DFT results

Q: What does r2SCAN+rVV10 give for KGdGeS4 (P21)?
A: The volume per atom is 25.1 A^3/atom.

Q: What does r2SCAN give for As2BaO8Ti (C2/m)?
A: The volume per atom is 14.8 A^3/atom.

Q: What does r2SCAN give for Na5Er4Si4O16F (I-4)?
A: The volume per atom is 11.7 A^3/atom.

Q: What does r2SCAN+rVV10 give for F7Sb2 (P2_1/m)?
A: The volume per atom is 14.8 A^3/atom.